DFT results

## (Lu,Ta)-codoped HfO2 in the non-polar Pbcn phase, with Lu on 6.25% and Ta on 6.25% of cation sites, 0 GPa, Hf28Lu2Ta2O64 quasirandom supercell, single configuration
r²SCAN+rVV10 results
average Bader charge per Lu atom: 2.23 e
average Bader charge per Hf atom: 2.74 e
average Bader charge per Ta atom: 3.05 e
average Bader charge per O atom: -1.36 e

## Lu/Ta-codoped HfO2 in the antipolar Pbca phase, 12.5 cation% Lu and 12.5 cation% Ta, 0 GPa, Hf24Lu4Ta4O64 quasirandom supercell, single configuration
r²SCAN+rVV10 results
average Bader charge per Lu atom: 2.22 e
average Bader charge per Hf atom: 2.73 e
average Bader charge per Ta atom: 3.04 e
average Bader charge per O atom: -1.35 e